compound & symmetry & case & method & remark & result \\
\hline
amorphous SiO$_{2}$ with a surface OH density of 4.1 nm⁻² & - & C atom (in a molecule with no bond to the surface; bonded to 3 H and C; C-C 1.50 Å; one of 2 alike) of intact adsorbed (2,4-dimethylpentadienyl)(ethylcyclopentadienyl)ruthenium, coverage 0.69 × 10¹⁴ cm⁻² & r2SCAN ΔSCF on r2SCAN+rVV10 geometries & not checked against measurements; one small patch, and a learned potential made the glass; the surface is metastable, as it has a lower form & core-level C 1s binding-energy shift (relative to C bonded to 3 H and C in gaseous Ru(EtCp)(dmpd), C-C 1.50 Å) 0.08 eV; initial-state part of the C 1s shift (relative to C bonded to 3 H and C in gaseous Ru(EtCp)(dmpd), C-C 1.50 Å) 0.56 eV; final-state (screening) part of the C 1s shift (relative to C bonded to 3 H and C in gaseous Ru(EtCp)(dmpd), C-C 1.50 Å) -0.48 eV \\
hydroxylated α-Al2O3(1-102), with 4.1 terminal OH and 4.1 bridging OH per nm² & - & C atom (in C3H9Si; bonded to 3 H and Si; one of 3 alike) of reacted SiMe3Cl (split into C3H9Si (on O) and Cl (on Al)), coverage 0.82 per nm² & r2SCAN ΔSCF on r2SCAN+rVV10 geometries & not checked against measurements; other products may be lower & ΔE$_{B}$(C 1s) relative to C bound to one Si and 3 H in gaseous (CH3)3SiCl -0.67 eV; initial-state part of the C 1s shift relative to C bonded to 3 H and Si in gaseous SiMe3Cl 0.07 eV; ΔBE_FS(C 1s) vs. C bonded to 3 H and Si in gas-phase (CH3)3SiCl -0.74 eV \\
(0001)-oriented β-Si$_{3}$N$_{4}$ with surface concentrations of 6.0 × 10¹⁴ NH$_{2}$/cm² and 6.0 × 10¹⁴ NH/cm² & - & C atom (in C6H16HfN2; bonded to 3 H and N; one of 2 alike) of the adsorbed product of the step N-H* + N-Hf(NEtMe)3* → (N)2Hf(NEtMe)2* + HNEtMe (earlier: Hf(NEtMe)4 binds at N-H and loses NEtMe as HNEtMe), coverage 0.67 × 10¹⁴ cm⁻² & r2SCAN ΔSCF on r2SCAN+rVV10 geometries & not checked against measurements; the product may have lower forms & C 1s core-level shift (CLS) vs. C bonded to 3 H and N in gas-phase TEMAH, averaged over 4 such atoms -1.12 eV; C 1s ΔE$_{i}$, initial-state part, relative to C bonded to 3 H and N in gaseous Hf(NEtMe)4, averaged over 4 such atoms -0.46 eV; final-state relaxation contribution to the C 1s BE shift with respect to C bonded to 3 H and N in the gas-phase tetrakis(ethylmethylamido)hafnium molecule, averaged over 4 such atoms -0.66 eV \\
clean W(110) & - & C atom (bonded to O and Ru, and to 3 W of the surface; one of 2 alike) of intact adsorbed tricarbonyl(1,3-cyclohexadiene)ruthenium, coverage 0.88 × 10¹⁴ cm⁻² & RPBE ΔSCF on r2SCAN+rVV10 geometries & not checked against measurements; partly dissociated, with a bond stretched by over 18% & core-level C 1s binding-energy shift (relative to C bonded to O and Ru in gaseous Ru(chd)(CO)3, after adding the adsorbate-free surface's work function) -3.36 eV \\
bare C54-TiSi2(001) & - & C atom (bonded to 3 H and Si; one of 4 alike) of intact adsorbed SiMe3(NHSiMe3), coverage 0.64 per nm² & PBEsol ΔSCF on r2SCAN+rVV10 geometries & not checked against measurements; the thin slab distorts; the surface is metastable, as it has a lower form; a bond of the surface opens; the hole is probably overscreened in this small cell & core-level C 1s binding-energy shift (relative to C bonded to 3 H and Si in gaseous SiMe3(NHSiMe3), after adding the adsorbate-free surface's work function) -0.87 eV \\
hydroxylated wurtzite-phase ZnO(10-10) carrying 3.0 terminal and 3.0 bridging OH with 3.0 co-adsorbed H$_{2}$O per nm² & - & C atom (in C4H10AlO; bonded to H, O and 2 C) of the adsorbed product of the step O-H* + AlMe2(OiPr) → O-AlMe(OiPr)* + CH4, coverage 0.75 × 10¹⁴ cm⁻² & HSE06 ΔSCF on r2SCAN+rVV10 geometries & not checked against measurements; the product may have lower forms & ΔBE(C 1s) vs. C bonded to H, O and 2 C in AlMe2(OiPr)(g) -0.88 eV \\
bare Si0.5Ge0.5(100), with buckled dimers (p(2×2)) & - & C atom (bonded to H, 2 C and Ru; one of 8 alike) of intact adsorbed RuCp2, coverage 0.82 per nm² & r2SCAN ΔSCF on r2SCAN+rVV10 geometries & not checked against measurements; one random arrangement of the alloy; partly dissociated, with a bond stretched by over 18%; less sure, as electrons probably drifted into a level that the hole pulls down & core-level C 1s binding-energy shift (relative to C bonded to H, 2 C and Ru in gaseous RuCp2) -0.01 eV; final-state (screening) part of the C 1s shift (relative to C bonded to H, 2 C and Ru in gaseous RuCp2) -1.80 eV \\
amorphous HfO$_{2}$ with a surface OH density of 6.7 nm⁻² & - & C atom (bonded to 2 H, N and C; one of 2 alike) of intact adsorbed HNEt2, coverage 0.84 × 10¹⁴ cm⁻² & r2SCAN ΔSCF on r2SCAN+rVV10 geometries & not checked against measurements; one small patch, and a learned potential made the glass & core-level C 1s binding-energy shift (relative to C bonded to 2 H, N and C in gaseous HNEt2) -0.89 eV; initial-state part of the C 1s shift (relative to C bonded to 2 H, N and C in gaseous HNEt2) 0.49 eV; final-state (screening) part of the C 1s shift (relative to C bonded to 2 H, N and C in gaseous HNEt2) -1.38 eV \\
Ru(0001) with one hcp-bound O atom per four top-layer Ru atoms (2×2 periodicity) & - & C atom (bonded to 3 H and C; one of 3 alike) of intact adsorbed tBuOH, coverage 0.99 × 10¹⁴ cm⁻² & r2SCAN ΔSCF on r2SCAN+rVV10 geometries & not checked against measurements; the hole is probably overscreened in this small cell & core-level C 1s binding-energy shift (relative to C bonded to 3 H and C in gaseous tBuOH, after adding the adsorbate-free surface's work function) -0.46 eV \\
C-type (bixbyite) In$_{2}$O$_{3}$(111) without adsorbates & - & C atom (in CHO2; bonded to H and 2 O) of reacted HCOOH (split into CHO2 (on In) and H (on O)), coverage 0.56 × 10¹⁴ cm⁻² & PBEsol ΔSCF on r2SCAN+rVV10 geometries & not checked against measurements; other products may be lower; less sure, as electrons probably drifted into a level that the hole pulls down & C 1s XPS peak shift on the binding-energy scale (zero at C bonded to H and 2 O in gas-phase HCOOH) -1.90 eV \\
nitrided SiO$_{2}$ on the 4H-SiC{0001} faces & - & C atom (bonded to 1 H at 1.09 Å, 1 C at 1.70 Å and 2 Si at 1.85 Å; 4.1 Å from the defect's centre; 0.1 Å into the amorphous SiO2 from the interface at the Si face (0001) of 4H-SiC) at an O vacancy with added 2 H (charge +2; 1.3 Å into the amorphous SiO2 from the interface at the Si face (0001) of 4H-SiC) in a stack & PBEsol ΔSCF on HSE06 geometries & atoms' shifts narrowly missed their lab check; one small model of the interface; a final state kept from drawing electrons into an empty level & defect-induced shift in the C 1s binding energy of the same atom 2.10 eV; initial-state component of the C 1s CLS vs. the same atom in the defect-free cell 2.02 eV; C 1s chemical shift due to final-state effects, relative to the same atom in the defect-free system 0.08 eV \\
bare, unpassivated (-111) surface of the monoclinic polymorph of ZrO$_{2}$ & - & C atom (bonded to 2 H, O and C; one of 4 alike) of intact adsorbed Si(OEt)4, coverage 0.75 × 10¹⁴ cm⁻² & r2SCAN ΔSCF on r2SCAN+rVV10 geometries & not checked against measurements & ΔBE C 1s vs. C bonded to 2 H, O and C in Si(OEt)4(g) -0.33 eV; initial-state part of the C 1s shift (relative to C bonded to 2 H, O and C in gaseous Si(OEt)4) 0.91 eV; final-state (screening) part of the C 1s shift (relative to C bonded to 2 H, O and C in gaseous Si(OEt)4) -1.24 eV \\
bare (110) face of In$_{0.5}$Ga$_{0.5}$As & - & C atom (bonded to 3 H and C) of intact adsorbed acetic acid, coverage 0.69 × 10¹⁴ cm⁻² & PBEsol ΔSCF on r2SCAN+rVV10 geometries & not checked against measurements; the alloy is an ordered stand-in & ΔBE(C 1s) vs. C bonded to 3 H and C in AcOH(g) -0.93 eV \\
clean (100) surface of germanium with p(2×2) ordering of buckled dimers & - & C atom (bonded to H and 2 C; one of 2 alike) of intact adsorbed thiophene, coverage 0.78 × 10¹⁴ cm⁻² & r2SCAN ΔSCF on r2SCAN+rVV10 geometries & not checked against measurements; less sure, as electrons probably drifted into a level that the hole pulls down & core-level C 1s binding-energy shift (relative to C bonded to H and 2 C in gaseous thiophene) -1.47 eV; final-state (screening) part of the C 1s shift (relative to C bonded to H and 2 C in gaseous thiophene) -2.27 eV \\
BN & F-43m & C on B's site next to C on N's site, charge 0, atom: C with 1 C at 1.50 Å and 3 N at 1.53 Å, part of the defect & r2SCAN ΔSCF & such values missed their lab check & C 1s BE shift referenced to the carbon-on-nitrogen defect with charge -1 7.67 eV; initial-state C 1s binding-energy shift with respect to the C_N defect with charge -1 7.92 eV; core-hole screening contribution to the C 1s binding-energy shift with respect to substitutional C_N with charge -1 -0.25 eV \\
Ir(111)-(2×2) with 0.25 ML of O in fcc sites & - & C atom (in C7H9Ru; bonded to 3 H and C) of the adsorbed product of the step Ru(EtCp)2 → Ru(EtCp)* + EtCp*, coverage 0.98 × 10¹⁴ cm⁻² & RPBE ΔSCF on r2SCAN+rVV10 geometries & not checked against measurements; the product may have lower forms & core-level C 1s binding-energy shift (relative to C bonded to 3 H and C in gaseous Ru(EtCp)2, after adding the adsorbate-free surface's work function) 0.00 eV \\
clean Cu(111) & - & C atom (bonded to 3 H and Al) of intact adsorbed AlMeCl2, coverage 1.14 × 10¹⁴ cm⁻² & RPBE ΔSCF on r2SCAN+rVV10 geometries & not checked against measurements & core-level C 1s binding-energy shift (relative to C bonded to 3 H and Al in gaseous AlMeCl2, after adding the adsorbate-free surface's work function) -2.61 eV \\
bare (111) face of Cu$_{2}$O & - & C atom (in CH3Al; bonded to 3 H and Al) of reacted AlMe3 (split into CH3Al (on O), CH3 (on O) and CH3CuO (with CuO from the slab, with no bond to the surface)), coverage 0.81 × 10¹⁴ cm⁻² & HSE06 ΔSCF on r2SCAN+rVV10 geometries & not checked against measurements; another termination may be more stable; the surface is metastable, as it has a lower form; includes a rearrangement of the slab; other products may be lower & C 1s binding energy shift relative to C bonded to 3 H and Al in gas-phase trimethylaluminum -0.61 eV \\
hydroxylated hexagonal La2O3(0001), with 10.0 OH per nm² & - & C atom (in C3H8AlO2; bonded to 3 H and C; one of 2 alike) of the adsorbed product of the step O-AlMe(OiPr)* + H2O → O-Al(OH)(OiPr)* + CH4 (earlier: AlMe2(OiPr) monomer binds at O-H and loses Me as CH4), coverage 0.83 per nm² & r2SCAN ΔSCF on r2SCAN+rVV10 geometries & not checked against measurements; one of several forms of this termination; the surface is metastable, as it has a lower form; the product may have lower forms; a little less sure, as it converged slowly & shift in carbon 1s binding energy from that of carbon bonded to 3 H and one C in gaseous dimethylaluminium isopropoxide -1.51 eV; screening (final-state) part of the C 1s binding-energy shift vs. C bonded to 3 H and C in gas-phase dimethylaluminum isopropoxide -1.15 eV \\
bare Si(100), with buckled dimers (p(2×2)) & - & C atom (bonded to 3 H and C; one of 6 alike) of intact adsorbed SiH2(NHtBu)2, coverage 0.42 per nm² & HSE06 ΔSCF on r2SCAN+rVV10 geometries & not checked against measurements; at best metastable, as a reacted form is lower & core-level C 1s binding-energy shift (relative to C bonded to 3 H and C in gaseous SiH2(NHtBu)2) -0.55 eV \\
hydroxylated (001) face of anatase-phase TiO$_{2}$ bearing 4.7 terminal OH groups per square nanometer & - & C atom (in C4H12NSi; bonded to 2 H, N and C; one of 2 alike) of the adsorbed product of the step O-H* + SiH2(NEt2)2 → O-SiH2(NEt2)* + HNEt2, coverage 0.78 × 10¹⁴ cm⁻² & PBEsol ΔSCF on r2SCAN+rVV10 geometries & not checked against measurements; the real surface's full reconstruction is left out; the product may have lower forms & C 1s binding energy shift relative to gas-phase SiH2[N(C2H5)2]2 (C bonded to 2 H, N and C) -0.58 eV \\
clean Co(0001) & - & C atom (in C2H6N; bonded to 3 H and N; one of 2 alike) of the adsorbed product of the step Ti(NMe2)4 → Ti(NMe2)3* + NMe2*, coverage 1.19 × 10¹⁴ cm⁻² & PBEsol ΔSCF on r2SCAN+rVV10 geometries & not checked against measurements; the product may have lower forms & core-level C 1s binding-energy shift (relative to C bonded to 3 H and N in gaseous Ti(NMe2)4, a mean over 8 such atoms, after adding the adsorbate-free surface's work function) -0.66 eV \\
bare (10-10) face of AlN & - & C atom (bonded to 3 H and C; one of 2 alike) of intact adsorbed Ru(EtCp)2, coverage 0.59 × 10¹⁴ cm⁻² & r2SCAN ΔSCF on r2SCAN+rVV10 geometries & not checked against measurements; partly dissociated, with a bond stretched by over 18% & core-level C 1s binding-energy shift (relative to C bonded to 3 H and C in gaseous Ru(EtCp)2) 0.03 eV; initial-state part of the C 1s shift (relative to C bonded to 3 H and C in gaseous Ru(EtCp)2) 0.72 eV; final-state (screening) part of the C 1s shift (relative to C bonded to 3 H and C in gaseous Ru(EtCp)2) -0.69 eV \\
cubic carbon (C) & Fd-3m & N–Sn defect pair (N$_{C}$–Sn$_{C}$), charge +1, atom: C with 1 N at 1.51 Å and 3 C at 1.51 to 1.57 Å, 1.5 Å from the defect & PBEsol ΔSCF on r2SCAN geometries & such values missed their lab check; one k-point can split like atoms by about 0.3 eV & C 1s binding energy shift with respect to the pristine bulk 2.19 eV \\